[r²SCAN+rVV10] α-cristobalite SiO₂(101) slab with single (Q3) silanols at a coverage of 4.9 nm⁻², C atom (in CH2In; bonded to 2 H and In) of the adsorbed product of the step O-InMe2* → O-In(CH2)* + CH4 (earlier: InMe3 binds at O-H and loses Me as CH4), coverage 0.61 per nm² (remark: the product may have lower forms): minimum C–H bond length = 1.09 Å, longest C–H bond = 1.10 Å, length of the C–In bond = 2.03 Å, perpendicular height above the outermost heavy atom of the adsorbate-free substrate = 2.6 Å
[r²SCAN] tantalum trialuminide (TaAl₃) [No. 139], D022 structure, in biaxial tension in (001), equal strains in the plane, free along its normal: strain energy at 12% biaxial strain = 342.7 meV/atom, strain energy at 14% biaxial strain = 437.2 meV/atom, strain energy at 15% biaxial strain = 484.3 meV/atom, strain energy at 16% biaxial strain = 529.8 meV/atom
[GGA-PBEsol] α-Al₂O₃(0001) (hydroxylated, bridging OH: 15.3 nm⁻²), band of the symmetric Hf-O stretch of O bonded to two Al and Hf (mixed with the skeletal bend at Al bonded to six O; bend of OH bonded to two Al and Hf; one mode per cell) at the reacting site before the step O-H* + (O)2HfCl2* → (O)3HfCl* + HCl (earlier: HfCl4 binds at O-H and loses Cl as HCl, then the grafted group loses Cl as HCl to another O-H), 1.4 nm² cell (remark: not checked against measurements; rough, from few k-points): total in-plane IR intensity per cell (both components added) = 250 km/mol
[PBEsol on r²SCAN geometries] Ta₄N₃ [No. 139], interstitial Re (Reᵢ) diffusion, vacancy-ordered rock-salt structure (remark: not checked against measurements): migration energy for three-dimensional diffusion = 2.82 eV, formation energy of the highest transition state for Re migration, referenced to bulk Re = 11.00 eV